compound & space group & case & theory & result \\
\hline
KCa2La2Fe2TiSbO12 & P-1 & - & r²SCAN & formation energy per atom -2.75 eV per atom \\
potassium titanium ruthenium sulfide K$_{12}$Ti$_{11}$RuS$_{30}$ & P1 & - & r2SCANh & total magnetic moment per atom 0.00 Bohr magnetons per atom \\
BiCu$_{16}$Ga$_{8}$Al$_{7}$Te$_{32}$ & P-4 & (110)-oriented surface & r²SCAN & surface energy γ 0.33 J m⁻² \\
hexagonal NbSi$_{2}$ & - & (11-21)-oriented surface & r²SCAN & surface energy γ 2.04 J m⁻² \\